First-principles data

[transition-state theory on rev-vdW-DF2//r2SCAN+rVV10] OH-terminated amorphous SiO2 (4.1 OH nm⁻²), reaction O-H* + Mo(PhEt)2 → O-Mo(PhEt)(PhEt·H)* (Mo(PhEt)2 = bis(ethylbenzene)molybdenum) at a full inhibitor layer of trimethoxy(propyl)silane (bound by Si(nPr)(OMe)3 + H* → SiC5H13O2* + CH4O; 2.8 per nm²), less one molecule per cell,, surface cell area 1.45 nm², p = 10 Pa (remark: not checked against measurements; an unconfirmed saddle; one patch of a glass that a learned potential made; the slab has a lower form; with estimated vibrations): Arrhenius parameter E_a for the rate constant from the adsorbed state at 250 °C = 1.73 eV, log k (base 10, k in s⁻¹) for the surface reaction from the adsorbed state at 250 °C = -3.9, log10 of the one-way (forward) rate per site in s⁻¹ at 250 °C, with no reverse reaction = -11.4
[DFT-r2SCAN] beta-Mn-type Re2Mo3C, r2SCAN-relaxed structure: ρ₀ × λ, isotropic constant electron mean free path = 19.2 ×10⁻¹⁶ Ω m²
[RPA@PBEsol//r2SCAN+rVV10] CH4/Si(100)-(2×1)-H (one H bonded to each dimer atom), associative (non-dissociative) adsorption at 0.85 nm⁻² (remark: not checked against measurements): ΔE_ads (negative means binding) = -0.09 eV
[DD-PBE0 on HSE06 geometries] ZnGaInO4 [P2/m], F at an interstitial site neighboring an Al-for-Ga substitution (F_i–Al_Ga), Ga and Zn ordered in rows, charge 0, spin 1/2, about C1 symmetry, nucleus: Al with 1 F at 1.78 Å and 5 O at 1.83 to 2.07 Å, part of the defect, 2.07 Å from the atom with the most spin: quadrupole coupling constant C_Q(²⁷Al) = -8.46 MHz, spin density integrated over the atom's Voronoi cell = -0.003 electrons